First-principles data

Crystal; Method; Remark; Result
diffusion of Co along the Σ9 (221)[1-10] symmetric tilt grain boundary of fcc Cu; RPBE; the same calculation in r2SCAN missed its lab check; "total activation energy for diffusion along [1-10] 0.94 eV; total activation energy for diffusion along [11-4] 0.94 eV; minimum activation energy over directions, referenced to bulk diffusion -0.91 eV; difference between grain-boundary and bulk activation energies plus segregation energy (lowest-barrier direction) -0.92 eV"
chlorine diffusing along a symmetric Σ3 (111)[1-10] tilt grain boundary in BCC molybdenum; r²SCAN; this method missed its lab check; "total activation energy for diffusion along [1-10] 1.43 eV; total activation energy for diffusion along [11-2] 1.46 eV; minimum activation energy over directions, referenced to bulk diffusion -1.64 eV; difference between grain-boundary and bulk activation energies plus segregation energy (lowest-barrier direction) -3.56 eV"
F diffusion within the Σ5 symmetric tilt grain boundary with (210) boundary plane and [001] tilt axis in fcc Al; PBEsol; the same calculation in r2SCAN missed its lab check; "total activation energy for diffusion along [001] 0.30 eV; total activation energy for diffusion along [1-20] 0.43 eV; minimum activation energy over directions, referenced to bulk diffusion -0.33 eV; difference between grain-boundary and bulk activation energies plus segregation energy (lowest-barrier direction) -0.98 eV"